Simulation summary

Re2Se3S [Imm2] was studied in r²SCAN+rVV10, where its mass density equals 9.20 g/cm3, its energy above the lowest-energy combination of other phases equals 35 meV/atom and its atomization energy per atom equals 5.02 eV/atom.
Within r²SCAN+rVV10, AgPbCl3 [R3c] (remark: without LO-TO splitting) is found to have a highest optical phonon frequency at Γ of 224 cm^-1.
CsIn3Bi [P4/nmm] was studied in r²SCAN+rVV10, where its E_form equals -0.19 eV/atom.
Within PBEsol, Ac2MgHfO6 [P21/c] (remark: without LO-TO splitting) is found to have a highest optical phonon frequency at Γ of 766 cm^-1.